Calculated properties

Q: What does PW6B95-D3(BJ)//ωB97X-D3(BJ) give for the protolytic elimination of HBr from BBr2NH2 + NH3 to form BBr(NH2)2 in the gas phase?
A: The reaction enthalpy at 298 K is -27.2 kJ/mol.

Task: estimate the ωB97M-V//ωB97X-D3(BJ) result for the formation of Ru(OH)F4I from RuOF4 and HI via gas-phase addition (remark: not checked against measurements; spin-contaminated).
Answer: reaction enthalpy at 298 K -68.1 kJ/mol, Gibbs energy of reaction at 100 °C and 1 bar -26.1 kJ/mol, Gibbs energy of reaction at 200 °C and 1 bar -14.6 kJ/mol, Gibbs energy of reaction at 300 °C and 1 bar -3.2 kJ/mol and Gibbs energy of reaction at 400 °C and 1 bar 8.1 kJ/mol

Q: What does r²SCAN-D4//ωB97X-D3(BJ) give for the O-atom transfer Co(CH2CHCH2)(CO)2(g) + N2O(g) → CoO(CH2CHCH2)(CO)2(g) + N2(g) (remark: the same calculation in ωB97M-V missed its lab check on transition metals' reaction enthalpies; a species has a lower, rearranged form)?
A: The reaction enthalpy at 298 K is -42.4 kJ/mol.

Task: estimate the r²SCAN-D4//ωB97X-D3(BJ) result for the gas-phase protolysis SiH(N(CH3)2)3 + HCl → SiCl(N(CH3)2)3 + H2.
Answer: reaction enthalpy at 298 K -112.2 kJ/mol

Q: What does r²SCAN-D4//ωB97X-D3(BJ) give for the gas-phase protolysis Sc(acac)3 + CH3OH → Sc(CH3O)(acac)2 + Hacac (Hacac: acetylacetone (enol), acac: acetylacetonate) (remark: the same calculation in ωB97M-V missed its lab check on transition metals' reaction enthalpies)?
A: The reaction enthalpy at 298 K is 68.9 kJ/mol.

Q: What does PBE0-D3(BJ)//ωB97X-D3(BJ) give for the gas-phase protolysis RuCl2(CO)3 + N2H4 → Ru(NH2NH)Cl(CO)3 + HCl (remark: the same calculation in ωB97M-V missed its lab check on transition metals' reaction enthalpies)?
A: The reaction enthalpy at 298 K is -40.1 kJ/mol.

Q: What does ωB97M-V//ωB97X-D3(BJ) give for the homogeneous gas reaction in which WCl5 and Al(C2H5)3 swap ligands to yield W(C2H5)Cl4 and Al(C2H5)2Cl (remark: not checked against measurements; strong spin-orbit coupling is left out)?
A: The reaction enthalpy at 298 K is -101.6 kJ/mol, the Gibbs energy of reaction at 100 °C and 1 bar is -104.9 kJ/mol, the Gibbs energy of reaction at 200 °C and 1 bar is -106.4 kJ/mol, the Gibbs energy of reaction at 300 °C and 1 bar is -107.9 kJ/mol and the Gibbs energy of reaction at 400 °C and 1 bar is -109.5 kJ/mol.

Task: estimate the CCSD(T)//ωB97X-D3(BJ) result for the protolytic elimination of HCl from InCl3 + CH3SH to form In(CH3S)Cl2 in the gas phase.
Answer: reaction enthalpy at 298 K 15.3 kJ/mol